zinc-blende gallium monoarsenide [F$\bar{4}$3m], H-vacancy pair ($\mathrm{H_{i}}$–$\mathrm{V_{Ga}}$), charge -1, spin 1/2, about Cs symmetry, nucleus: As with 3 Ga at 2.43 to 2.46 Å, with the most spin, mean of 2 alike / DD-PBE0 on HSE06 geometries (remark: probably depends on the cell's size; the isotropic part lacks core polarization) / ⁷⁵As isotropic hyperfine coupling constant a$_{iso}$ 250 MHz / axial component T of the As-75 hyperfine tensor (A∥ = a$_{iso}$ + 2T) 70.9 MHz